{"formula": "BaSiF6", "sg": "R-3m", "xc": "r2SCAN", "field gradient Vzz (Ba) [×10²¹ V/m²]": 1.02, "field gradient's asymmetry (Ba)": 0.00, "quadrupole coupling size (Ba) [MHz]": 5.85, "highest NQR line (Ba) [MHz]": 2.92, "field gradient Vzz (Si) [×10²¹ V/m²]": -0.24, "field gradient's asymmetry (Si)": 0.00}
{"formula": "FrRaNbSe₄", "sg": "P2₁/m, #11", "xc": "r2SCAN+rVV10", "energy above hull [meV/atom]": 0.0, "density [g/cm³]": 5.62, "formation energy with spin-orbit coupling [eV/atom]": -1.505}
{"formula": "NH4Y(C2O4)(SO4)·H2O", "sg": "P21/c", "xc": "r2SCAN+rVV10", "energy above hull [meV/atom]": 12, "cohesive energy [eV/atom]": 4.88, "density [g/cm³]": 2.76}
{"formula": "BaTiP2S8", "sg": "P-3", "xc": "r2SCAN", "distance to the next valence band [eV]": 0.49}
{"formula": "KSr₂NpCl₈", "sg": "P2/m, #10", "xc": "r2SCAN+U", "mean Bader basin volume (K) [Å³]": 21.3, "mean Bader basin volume (Sr) [Å³]": 19.6, "mean Bader basin volume (Np) [Å³]": 21.4, "mean Bader basin volume (Cl) [Å³]": 37.6}
{"formula": "La₂Rh₄AlSi₃", "sg": "P4̄m2, #115", "xc": "r2SCAN", "shear modulus [GPa]": 46.0, "Young's modulus [GPa]": 125, "Poisson ratio": 0.36, "density [g/cm³]": 7.49, "hydrostatic bulk modulus [GPa]": 145, "universal anisotropy index": 0.31}
{"formula": "Cu₂ZnAsS₄", "sg": "I4̄2m, #121", "xc": "r2SCAN", "interband ε2 (0.5 eV)": 2.9, "interband ε2 (0.75 eV)": 5.2, "interband ε2 (1 eV)": 5.0, "interband ε2 (1.25 eV)": 3.3, "interband ε2 (1.5 eV)": 5.0, "interband ε2 (2 eV)": 5.7}
{"formula": "Ti₆GaSn₂", "sg": "P6̄2m, #189", "xc": "r2SCAN", "states at the Fermi level per eV per atom of its element (Ti 3d)": 0.95, "states at the Fermi level per eV per atom of its element (Ga 4s)": 0.007, "states at the Fermi level per eV per atom of its element (Ga 4p)": 0.073, "states at the Fermi level per eV per atom of its element (Sn 5s)": 0.006, "states at the Fermi level per eV per atom of its element (Sn 5p)": 0.10}
{"formula": "K₂TmYO₄", "sg": "P2/m, #10", "xc": "r2SCAN", "remark": "4f levels left out", "calculated least direct gap [eV]": 4.59}
{"formula": "K₂MnS₃", "sg": "Cmcm, #63", "xc": "r2SCAN+rVV10", "mean Bader basin volume (K) [Å³]": 21.3, "mean Bader basin volume (Mn) [Å³]": 10.3, "mean Bader basin volume (S) [Å³]": 31.7}
{"formula": "C₁₆H₁₇NO₄SZn", "sg": "P2₁, #4", "xc": "r2SCAN+rVV10", "distance to the next valence band [eV]": 0.00}
{"formula": "ScHfCu₂Sn₂", "sg": "P3m1, #156", "xc": "r2SCAN", "states at the Fermi level [per eV per atom]": 0.37}